a free-standing (-111) film of 6 cation layers cut from monoclinic (P21/c) HfO2, bare, doped with 2 N for O and 1 O vacancy per 44 Å² cell, dopants in the outermost cation layer
functional: r2SCAN+rVV10
remark: not checked against measurements; the k-mesh can miss a band edge
ionisation energy (face near the dopants): 5.90 eV
ionisation energy (far face): 6.27 eV
electron affinity (face near the dopants): 2.37 eV
electron affinity (far face): 2.74 eV
calculated band gap (counting any surface states): 3.53 eV

isolated slab with 6 metal-atom layers built from bulk ferroelectric Pca21 ZrO$_2$ in the (010) orientation, pristine surfaces, 2×1 in-plane supercell, bulk polarization along c
functional: HSE06 on r2SCAN+rVV10 geometries
remark: this method missed its lab check; the k-mesh can miss a band edge
ionisation energy (from the bulk band edge, mean of both faces): 9.08 eV

unsupported 6-cation-layer Hf$_{0.5}$Zr$_{0.5}$O$_2$ (001) slab cleaved from the monoclinic P21/c phase, alternating Hf and Zr planes, 1 NH$_3$ adsorbed per 27 Å² cell on each surface
functional: HSE06 on r2SCAN+rVV10 geometries
remark: this method missed its lab check; sensitive to the arrangement of H; the k-mesh can miss a band edge
ionisation energy (from the bulk band edge, face with the higher vacuum level): 7.29 eV
ionisation energy (from the bulk band edge, face with the lower vacuum level): 7.13 eV